Simulation summary

K2Se5 (C2/m), at 4 GPa | r2SCAN | mean electron effective mass 0.27 electron masses
LaY2Sc3O9 (lanthanum yttrium scandium oxide) (No. 8), in the unit cell of LaY2Lu3O9 | PBEsol | mean electron effective mass 1.14 electron masses
orthorhombic antiperovskite Sr3SiO, biaxially strained by +2.4% in the (001) plane, cell otherwise fixed | PBEsol | mean electron effective mass 0.16 electron masses
Li2MgCl4 (lithium magnesium chloride) (No. 65) | r2SCAN | mean electron effective mass 0.41 electron masses
CaSn2Te3 (calcium tin telluride) (No. 164), +2% biaxial strain parallel to (0001) | GLLB-SC | mean electron effective mass 0.20 electron masses
elemental nitrogen (No. 194), pressurized to 1.5 GPa | r2SCAN+D3(BJ) | mean electron effective mass 1.37 electron masses
Sr2LuO3F (P4/nmm) | PBEsol | mean electron effective mass 0.43 electron masses
ordered Sc0.25Ga0.25Al0.5N (No. 12) | HSE06 | mean electron effective mass 0.48 electron masses
SrIn2SnO6 (R-3), +0.5% biaxial strain in the (0001) plane | PBEsol | mean electron effective mass 0.32 electron masses
Ba2BO3Br (No. 150) | AM05 | mean electron effective mass 0.49 electron masses
In2AlPAs2 (P3m1), at 1.5 GPa | PBEsol | mean electron effective mass 0.05 electron masses
PbSnMgSe3 (lead tin magnesium selenide) (No. 107) | HSE06 | mean electron effective mass 0.24 electron masses